DFT results

According to DFT (LDA), antiperovskite AlCGd3 (-3.6% equibiaxial strain in (001), other strain components zero) has a theoretical electronic band gap of 0.00 eV.

According to hybrid DFT (HSE06), cuprite copper(I) oxide has a theoretical electronic band gap of 2.03 eV. Experimentally, it has a band gap of 2.17 eV (300 K, direct).

At the r2SCAN-L level, monoclinic Mn2S6Ta (C2/m) shows a theoretical electronic band gap of 0.00 eV.

According to hybrid DFT (HSE06), cubic Ba6GeO8 (Fm-3m) has a theoretical electronic band gap of 2.16 eV.